Simulation summary

With DFT (r2SCAN), we obtain for Zr3RuGa3 intermetallic [No. 12] an abs. cross section per particle volume (small sphere in water, 400–700 nm) of 16 μm²/μm³ and an abs. cross section per particle volume (small sphere in water, 700–1350 nm) of 5.7 μm²/μm³.
Calculations on MgRhIrSi [F-43m] with DFT (r2SCAN) yield a lightness in the CIE L*a*b* color space of 73, a CIELAB a* (+ red, − green) of 1, a yellowness (b*) of -2 and a C* (CIELAB color) of 2.
With DFT (r2SCAN), we obtain for β-PdCu (remark: metallic, and in good metals electrons carry most of the heat) a carrier thermal conductivity at 300 K according to the Wiedemann–Franz law of 200 W/m·K, a B/G of 3.49, a longitudinal elastic wave velocity (vl) of 4.75 km s⁻¹, a shear-wave speed cs of 2.16 km s⁻¹, an average sound velocity of 2.44 km s⁻¹, a TD of 307 K and a minimum lattice contribution to the thermal conductivity of 0.90 W/m·K.
Calculations on LaMgAgSn2 intermetallic [No. 119] with DFT (r2SCAN) yield an absorptive part ε2 of the interband dielectric function averaged from 800 to 2500 nm of 21.
With r2SCAN+rVV10, we obtain for C13H19ClO3 [No. 4] a hole effective mass along the b axis of 4.6 m0.
With DFT (r2SCAN), we obtain for Cu3Ag [Pmma] an unscreened Drude plasma energy of 8.66 eV, a smallest eigenvalue of the unscreened plasma frequency tensor of 8.37 eV, a −Re(ε)/Im(ε) at a wavelength of 633 nm of 1.7, an opaque-surface solar absorptance α_sol of 18 %, a daylight transmittance of a 10 nm film of 44 % and a spectral width of the indefinite-permittivity range of 0.00 eV.
Calculations on Cs2PdPo2 [No. 71] with r2SCAN+rVV10 yield an E_hull of 0.0 meV/atom, a cohesion energy of 2.98 eV per atom, a volumetric mass density of 6.52 g cm⁻³ and a ΔEf with SOC of -0.746 eV per atom.
Calculations on ytterbium ruthenium germanide (YbRu2Ge2) [No. 139] with DFT (r2SCAN) yield a mean Bader effective charge QB of Yb of 1.54 e, a mean Bader effective charge QB of Ru of -0.61 e and a mean Bader effective charge QB of Ge of -0.17 e.